formula	symmetry	theory	remark	formation energy from the elements [eV/atom]
tetragonal CoCuIn₂	P4/mmm	DFT (LDA)	not the ground state	0.1
T′-La2PdO4	I4/mmm	DFT (PBEsol)	-	-2.4
tetragonal YScPb	I4/mmm	DFT (PBEsol)	-	-0.5
NbVO4	Cmmm	DFT (PBE)	-	-2.5
rhombohedral GaInO₃	R3̄c	DFT (PBE)	-	-1.6
SnTe2	Fd-3m	SevenNet-l3i5 (machine-learned potential)	-	-0.1
trigonal WCr₃Al₂C₂	P3m1	DFT (PBEsol)	-	-0.2
NbAs2	I4/mmm	PBE+D3(BJ)	-	-0.5
hexagonal YAlN₂	P6̄m2	SevenNet-l3i5+D3(BJ) (machine-learned potential)	-	-1.1
tetragonal La₂RuAlO₆	P4/mmm	DFT (r2SCAN)	doubtful: it includes the strain energy of another functional's geometry	-2.9
cubic Ge₃C₅	P4̄3m	SevenNet-0 (machine-learned potential)	-	0.6
orthorhombic Pb₂HfTiO₆	Pmm2	DFT (PBEsol)	-	-2.5
orthorhombic HfVNbN₃	Imm2	DFT (PBEsol)	-	-1.4
Co2FeCd	Fm-3m	SevenNet-0 (machine-learned potential)	-	0.2
YGa2AlN4	Pm	DFT (PBEsol)	doubtful: it includes the strain energy of another functional's geometry	-0.9
monoclinic MgCo₃O₄	P2/m	DFT (PBEsol)	-	-1.2
MoAg	P-6m2	MACE-MPA-0 (machine-learned potential)	-	0.5
cubic Mo₆PtSi	Pm3̄	PET-OMAD-S (machine-learned potential)	-	-0.3
orthorhombic TiTaGe₂Si₂	F222	DFT (LDA)	-	-0.5
hexagonal BiGaO₃	P6₃/mmc	SevenNet-l3i5 (machine-learned potential)	-	-1.4
trigonal HfSiC₂	P3m1	DFT (PBEsol)	-	-0.1
trigonal MoReSn₂S₈	P3m1	rev-vdW-DF2	-	-0.4
rhombohedral Zr₂NSe	R3̄m	DFT (PBEsol)	-	-1.6
orthorhombic Cu₅NiSn₂	Amm2	DFT (PBEsol)	-	-0.1